DFT results

- fluorinated rutile GeO2(110), with 5.6 terminal F and 5.6 bridging F per nm², recoil ejection of Ge from the surface, Ge pushed directly away from the surface along its normal, 4 Ge-O and 2 Ge-F bonds holding it, 1.96 Å beneath the uppermost atom, 1.07 nm² cell at 0 K: r2SCAN (remark: on a coarse k-mesh that may miss the band edges) calculated band gap of the slab (before the kick) 2.69 eV
- 4H-silicon carbide, nitrogen–oxygen defect pair (N(C)–O(C)), hk configuration on the C sublattice, M = 1 μB (q = 0) and 0 μB (q = -1), metastable geometry in the -1 charge state: r2SCAN (remark: one charge is never the lowest (negative U); one charge would lose its carrier to a band; such values missed their lab check) relaxation energy (charge 0, from the geometry of charge -1) 0.90 eV, Huang Rhys factor (charge 0, from the geometry of charge -1) 25, effective phonon energy (charge 0, along the 0/-1 configuration coordinate) 34 meV, effective phonon energy (charge -1, along the 0/-1 configuration coordinate) 29 meV, emission width at 0 K (hole capture at charge -1) 0.45 eV
- O_i near the interfaces of the HfO2/SiO2/Si(001) stack, 0.6 Å into the Si from interface 1, the upper (001) face of Si against SiO2, bonded to 2 Si at charge 0, Fermi level at the VBM of Si, against O2 molecules: HISS (remark: one site in one model; the defect moves or rebonds away from this site; not converged with the cell's size; not checked against measurements) formation energy (charge 0) -4.79 eV
- corundum (alumina), silver incorporated on the aluminum sublattice, net magnetization 2 μB (q = 0), 1 μB (q = -1): HISS (remark: such values missed their lab check) vertical emission energy if radiative (electron capture at charge 0) 4.88 eV, vertical photoionization energy (electron release from charge -1) 7.42 eV, vertical emission energy if radiative (hole capture at charge -1) 2.03 eV, vertical photoionization energy (hole release from charge 0) 4.57 eV
- AlN (aluminum nitride), nickel incorporated on the aluminum sublattice, charge -1, spin 1, about Cs symmetry, nucleus: Al with 4 N at 1.89 to 1.90 Å, 4.95 Å from the atom with the most spin: PBEsol on HSE06 geometries quadrupole coupling eQVzz/h of ²⁷Al 0.67 MHz, net spin on the atom (in its Voronoi cell) 0.002 electrons
- Si (silicon), zinc–chromium defect pair (Zn(Si)–Cr(i)), lowest-energy configuration for each charge state: DD-r²SCAN relaxation volume (charge -1, Fermi level at the valence band top) 8.3 Å³, relaxation volume (charge -1, Fermi level at the conduction band bottom) 11.0 Å³, slope of the formation energy with tensile biaxial strain in the (001) plane (charge -1, Fermi level at the valence band top) -65 meV/%, slope of the formation energy with tensile strain under uniaxial stress along [110] (charge -1, Fermi level at the valence band top, minimum over orientations) -35 meV/%, slope of the formation energy with tensile strain under uniaxial stress along [110] (charge -1, Fermi level at the valence band top, maximum over orientations) -26 meV/%
- reaction AlH3(N(CH3)3)* → AlH3* + N(CH3)3* on Al/Sc-terminated Al3Sc(111) precovered with 2.5 (MeCp) per nm², lateral cell area: 2.03 nm²: harmonic transition-state theory on rev-vdW-DF2 (remark: this method missed its lab check on clean surfaces' barriers; the surface itself rearranges; the layer rearranges into a higher form than its reference, and a lower one may exist; may include a further rebuilding of the surface; may be too fast, as any rise to the separated fragments isn't counted) log10 of the reaction probability per collision from the gas (300 °C, if the layer doesn't block it) -1.9
- In-Ga-Zn oxide (amorphous, 1:4:1 metal atomic ratio), O atom (bonded to 1 In and 3 Ga; 2.94 Å from the defect) at an O vacancy (charge 0; the missing O was bonded to 1 In and 2 Ga; nearest metals Ga at 1.8 Å, In at 1.8 Å, Ga at 2.6 Å, Ga at 3.3 Å and Ga at 3.3 Å): r2SCAN (remark: not checked against measurements; a learned potential made the glass; with the core hole its sign may differ) initial-state O 1s binding-energy shift (relative to its element's mean in the defect-free film) 0.00 eV, initial-state O 1s binding-energy shift (relative to the same atom without the defect) 0.02 eV
- Ga-Zn-O in the amorphous phase (Ga:Zn at. ratio 1:1), O atom (of a hydroxyl; neighbours Ga at 1.83 Å (which has 4 O), Ga at 1.92 Å (5 O); H at 1.013 Å; 1.01 Å from the defect) at interstitial H (charge +1; as a hydroxyl; nearest metals Zn at 2.5 Å, Ga at 2.5 Å, Ga at 2.5 Å, Ga at 2.6 Å and Zn at 2.8 Å): r²SCAN with half a core hole (remark: such values missed their lab check; a learned potential made the glass; includes a lasting rearrangement of the glass) shift of the onset of the O K-edge absorption (relative to the same atom without the defect) 1.08 eV, shift of the centroid of the O K-edge absorption (relative to the same atom without the defect) 1.22 eV
- Ge(100)-(2×1), with one OH and one H on each dimer, and every OH on the same side of the row, O atom (bonded to 2 Ge of the surface) of reacted N2O (split into N2 (with no bond to the surface) and O (on Ge)), coverage 0.78 per nm²: r²SCAN ΔSCF on r²SCAN+rVV10 geometries (remark: other products may be lower) core-level O 1s binding energy (from the vacuum level of the adsorbate-free surface, calibrated to one measured line) 534.88 eV
- ScAl (Pm-3m), vacancy-mediated migration of bismuth, substitutional on the Al site, paired with V_Al: optB86b-vdW on r²SCAN geometries (remark: the same calculation in r2SCAN missed its lab check; the whole cell distorts, so it may depend on the cell's size; an upper bound) activation energy of diffusion at a fixed vacancy concentration 2.08 eV
- α-cristobalite SiO2(101) with a single-silanol density of 4.9 nm⁻², band of the O-H stretch of OH bonded to Hf (the 3rd highest in wavenumber of 3 such; one mode per cell) at the reacting site before the step Hf-O-H* + AlMe3 → Hf-O-AlMe2* + CH4 (earlier: HfCl4 binds at O-H and loses Cl as HCl, then H2O replaces the grafted group's Cl with OH, releasing HCl (three times)), A_cell = 1.6 nm²: rev-vdW-DF2 mean length of the stretching bonds 0.973 Å
- Pd at the fcc Cu Σ27(115)[1-10] symmetric tilt grain boundary, 1.00 nm² per solute atom: r2SCAN (remark: this method missed its lab check) segregation energy from a substitutional site in bulk Cu (negative if bound) (most stable site) -0.31 eV
- initially bare GaN(10-10), after replacing 2.0 N per nm² by 3 F each, removal of one surface atom as GaF3(g), 0.99 nm² cell: rev-vdW-DF2//r²SCAN+rVV10 (remark: not checked against measurements; an upper bound) removal energy (at the easiest site found, with any ligands taken from the surface) 3.84 eV
- CH2CH2OH* on O-precovered Ru(0001), 9.8 O nm⁻², lateral cell area: 1.02 nm²: RPBE//rev-vdW-DF2 (remark: the same calculation in rev-vdW-DF2 missed its lab check on clean surfaces) formation energy (against CH4(g), H2O(g) and H2(g)) 2.80 eV, change in adsorption energy from the clean surface (positive if weaker) 0.30 eV
- amorphous In-Ga-Zn oxide (In:Ga:Zn = 5:1:6), Zn atom (bonded to 4 O; 3.51 Å from the defect) at interstitial H (charge -1; as H on metal; nearest metals Zn at 1.7 Å, Zn at 1.9 Å, In at 2.3 Å, Zn at 2.5 Å and Zn at 3.1 Å): HSE06 on r²SCAN geometries (remark: such values missed their lab check; a learned potential made the glass; usually not the lowest form at this charge; includes a lasting rearrangement of the glass) quadrupole coupling C_Q of ⁶⁷Zn 21.1 MHz
- In-Ga-Zn oxide (amorphous, 1:2:1 metal atomic ratio), In atom (bonded to 6 O; 2.94 Å from the defect) at interstitial H (charge -1; as a hydroxyl; nearest metals In at 2.7 Å, In at 2.9 Å, Ga at 3.1 Å, Ga at 3.2 Å and In at 3.2 Å): r2SCAN (remark: not checked against measurements; a learned potential made the glass; metals trap two of the electrons, and in HSE06 such forms are almost never as stable as charge +1; includes a lasting rearrangement of the glass; without the cell's charged background, about 0.2 eV higher per unit of positive charge; with the core hole its sign may differ) initial-state In 1s binding-energy shift (relative to its element's mean in the defect-free film) -0.45 eV, initial-state In 1s binding-energy shift (relative to the same atom without the defect) 0.29 eV
- OsAl (Pm-3m), La migration by the vacancy mechanism, on Al's site, paired with a vacancy of Al: r2SCAN (remark: this method missed its lab check; an upper bound) activation energy of diffusion at a fixed vacancy concentration 3.64 eV
- cubic boron arsenide (F-43m), arsenic–beryllium defect pair (As(B)–Be(B)), lowest-energy configuration for each charge state: HSE06 (remark: not checked against measurements) change in formation energy at a hydrostatic volume change of -1.5% (charge -1, Fermi level at the valence band top) 313 meV, change in formation energy at a hydrostatic volume change of +1.5% (charge -1, Fermi level at the valence band top) -309 meV, change in formation energy at -2% biaxial strain in the (001) plane in the most favourable orientation (charge -1, Fermi level at the valence band top) 435 meV, change in formation energy at +2% biaxial strain in the (001) plane in the most favourable orientation (charge -1, Fermi level at the valence band top) -910 meV, change in formation energy at -1% strain under uniaxial stress along [110] in the most favourable orientation (charge -1, Fermi level at the valence band top) 36 meV, change in formation energy at +1% strain under uniaxial stress along [110] in the most favourable orientation (charge -1, Fermi level at the valence band top) -270 meV
- SiON wet-etch step in which HF and H3O⁺ jointly cleave the Si-O bond of the model cluster Si(OH)3-OSi(NH2)3 in water, 3 additional explicit water molecules, 1 M preassociated etchant, associative pathway: PBE0-D3(BJ)/SMD//B3LYP-D4 (remark: this method missed its lab check; the change with temperature is unreliable) log10 of the Eyring rate per bond in s⁻¹ (80 °C, 1 mol/L of preassociated etchant) 6.6
- HfH(cyclo[CCHCHCHCH])Cp(NH)Cl adsorbed on Hf/N-terminated HfN(100): rev-vdW-DF2 (remark: some starts fell apart, so it may be short-lived) net Bader charge on the adsorbate -1.90 e, work function change on adsorption (one adsorbate per 1.54 nm²) 0.45 eV, highest harmonic wavenumber of the adsorbate 3431 cm-1
- the aqueous cleavage of the Ti-O bond of Ti(OH)3-OSi(OH)3 (a cluster model of a silicate of Ti) by HF, 3 further explicit waters, etchant at 1 mol/L, a path on which the metal first binds the new group: PBE0-D3(BJ)/SMD//B3LYP-D4 (remark: this method missed its lab check; the change with temperature is unreliable; the metal has fewer neighbors than in many solids, so may react far more easily than its film; the metal may hold too few waters; ωB97M-V's barriers on metals are below measured ones; forms with a further bridge, which can be much lower, were left out) log10 of the Eyring rate per bond in s⁻¹ (80 °C, 1 mol/L of etchant) 6.7
- bixbyite indium oxide (Ia-3), silicon–zinc defect pair (Si(In)–Zn(In)), charge 0, C1 symmetry, local vibrational mode: the 3rd highest of 4 found about its light atoms: r2SCAN (remark: its lab check passed, but had no case like this; the structure may be metastable in r2SCAN) harmonic wavenumber 748 cm-1, harmonic wavenumber (³⁰Si in place of ²⁸Si at the defect's Si) 740 cm-1, harmonic wavenumber (¹⁸O in place of ¹⁶O at an O 1.69 Å from the defect's Si) 725 cm-1
- Sc_Rh in Rh(111) (site depth 4.3 Å): r²SCAN+rVV10 on rescaled rev-vdW-DF2 geometries (remark: the same calculation in rev-vdW-DF2 missed its lab check on pure metals; the slab may have a lower magnetic state) substitution energy (Sc taken from solid Sc, Rh returned to solid Rh) -2.06 eV